At the B2GP-PLYP-D3(BJ)//ωB97X-D3(BJ) level, the gas-phase dissociative ionization e⁻ + Co(NMe2) → Co + NMe2⁺ + 2 e⁻ (remark: not checked against measurements; a ground state's spin is unsure; the ion is taken intact, though it has a lower isomer) shows a thermodynamic threshold (T = 0 K) of 10.65 eV. At the PBE0-D3(BJ)//ωB97X-D3(BJ) level, the gas-phase dissociative ionization e⁻ + RuMe3 → RuMe2⁺ + CH3 + 2 e⁻ (remark: not checked against measurements) shows a thermodynamic threshold (T = 0 K) of 9.67 eV. According to r²SCAN-D4//ωB97X-D3(BJ), the gas-phase ion-pair formation e⁻ + ZrCpH → ZrH⁺ + Cp⁻ + e⁻ (remark: not checked against measurements) has a thermodynamic threshold (T = 0 K) of 9.57 eV. At the CCSD(T)//ωB97X-D3(BJ) level, the gas-phase dissociative electron attachment e⁻ + AuMe3 → AuMe2 + CH3⁻ (remark: not checked against measurements) shows a thermodynamic threshold (T = 0 K) of 1.73 eV. At the r²SCAN-D4//ωB97X-D3(BJ) level, the dissociative (e,2e) ionization of gas-phase GeCl2(NH2)2 to NH2⁺ and neutral GeCl2(NH2) (remark: not checked against measurements) shows a thermodynamic threshold (T = 0 K) of 14.41 eV. At the B2GP-PLYP-D3(BJ)//ωB97X-D3(BJ) level, dissociative electron capture by GaI yielding Ga⁻ + I in the gas phase (remark: not checked against measurements; an atom's spin-orbit lowering may be too small) shows a thermodynamic threshold (T = 0 K) of 3.34 eV. At the CCSD(T)//ωB97X-D3(BJ) level, the gas-phase DI channel e⁻ + GaHCl2 → 2e⁻ + GaCl2⁺ + H (remark: not checked against measurements) shows a thermodynamic threshold (T = 0 K) of 11.45 eV. According to r²SCAN-D4//ωB97X-D3(BJ), the gas-phase dissociative ionization e⁻ + AlCl(OiPr) → AlCl + OiPr⁺ (rearranged) + 2 e⁻ (remark: not checked against measurements) has a thermodynamic threshold (T = 0 K) of 8.69 eV.